DFT results

DFT (PBE) run on Pt5Au3Ag2 (P1) (remark: doubtful: it includes the strain energy of another functional's geometry) finished: Au4Ag–Pt4Ag mixing energy (C2/m endmembers as reference) = 36.03 meV atom⁻¹